Computed values

Q: What does LDA give for Mn2GeSn in P4/mmm (remark: not the ground state; doubtful: it relaxed to a cell whose proportions differ from the given one's by over 8%)?
A: The lowest optical phonon frequency at Γ (imaginary shown as negative) is 115.2 cm⁻¹.

Q: What does r2SCAN give for tetragonal Y$_4$Hf$_3$ in No. 139?
A: The lowest optical phonon frequency at Γ (imaginary shown as negative) is 26.15 cm⁻¹.

Q: What does PBEsol give for valentinite (antimony sesquioxide) (-2.25% [001] uniaxial strain, lateral dimensions fixed)?
A: The lowest optical phonon frequency at Γ (imaginary shown as negative) is 32.18 cm⁻¹, the direction-averaged optical dielectric constant is 5.843 and the zero-frequency electronic refractive index (directional average) is 2.417.
In the lab, unstrained Sb2O3 (valentinite, Pccn) shows a refractive index of 2.35 (at 589 nm, anisotropic crystal).

Q: What does r2SCAN give for tetragonal Rb$_2$CaSnTe$_4$ in No. 121?
A: The lowest optical phonon frequency at Γ (imaginary shown as negative) is 49.42 cm⁻¹.